DFT results

- V7Al (Cmmm), neutral Al vacancy (Vac_Al), 32-atom cell, Al-rich: r2SCAN+rVV10 energy of formation 3.48 eV
- Mg2AgGaSe4(100) (I-42m), 14.9 Å film: r2SCAN meta-GGA electron affinity χ 4.73 eV
- β-TiCu4(100), 4.5 Å film: r2SCAN meta-GGA mean nearest-neighbor separation 2.467 Å, extent of the slab's atomic coordinates along the surface normal 3.052 Å, minimum atomic pair distance r_min 2.442 Å
- Ga5N2As3 (C2), neutral interstitial O atom (O_i), 30-atom cell, from the pure elements: MS-PBEl (remark: doubtful: it includes the strain energy of another functional's geometry) energy of formation -0.87 eV